DFT results

* GaEt3 adsorbed on α-cristobalite SiO2(101) with 4.9 single silanols per nm², coverage 0.61 × 10¹⁴ cm⁻², molecular state: HSE06-D3//r²SCAN+rVV10 (remark: the same calculation in r2SCAN+rVV10 missed its lab check) adsorption energy (negative if bound) -1.01 eV
* underdense amorphous InGaZnO4 of density 5.24 g/cm³, Zn atom (bonded to 4 O at 1.90 to 2.22 Å), pristine, quenched model 7: HSE06 on r²SCAN geometries (remark: such values missed their lab check; a learned potential made the glass) quadrupole coupling C_Q of ⁶⁷Zn 30.9 MHz
* M-phase (P21/c) HfO2 (-111) film with 5 layers of metal ions and vacuum on both sides, O → 2 F substitution, 2 per 44 Å² on each side: one-shot HSE06 on r²SCAN+rVV10 orbitals and geometries (remark: not checked against measurements; the k-mesh can miss a band edge) ionisation energy (mean of both faces) 9.10 eV, electron affinity (mean of both faces) 3.20 eV, theoretical band gap (counting any surface states) 5.89 eV